amorphous 2:1:2 indium-gallium-zinc oxide, Ga atom (bonded to 4 O and 1 H; to 4 O without the defect; 2.12 Å from the defect) at interstitial H (charge -1; as H on metal; nearest metals Ga at 1.6 Å, Ga at 2.1 Å, Zn at 2.9 Å, Ga at 3.2 Å and Ga at 3.2 Å) by HSE06 on r²SCAN geometries (remark: such values missed their lab check; a learned potential made the glass; usually not the lowest form at this charge) => quadrupole coupling C_Q of ⁷¹Ga -16.3 MHz
*Si2H6 + *Br → *SiH3SiH2 + *HBr on MoSi2(10-11) (hexagonal, Si-terminated) by rev-vdW-DF2 (remark: this method missed its lab check; the surface itself rearranges) => activation barrier from the separately adsorbed reactants 1.62 eV
AlPtCa (space group Pnma, no. 62), relaxed using the r2SCAN functional, b the shortest axis and c the longest by r2SCAN => mean Fermi velocity 5.75 ×10⁵ m/s
gaseous IrCl(CO), name: carbonylchloroiridium by ωB97X-D3(BJ) => Ir-Cl distance 2.283 Å, Ir-C distance 1.874 Å, C-Ir-Cl angle 180 degrees